lead cadmium selenide PbCdSe2 in Pmn2_1, #31, (100) surface plane, 6.1 Å thick / HSE06@PBE / ionization energy: 5.31 eV